DFT results

According to HSE, Nb2WVO8 in Cmmm (remark: not the ground state; doubtful) has a computed band gap of 0.66 eV. At the HISS level, Nb2ZnSe6 in C2/m, monoclinic shows a computed band gap of 0.00 eV.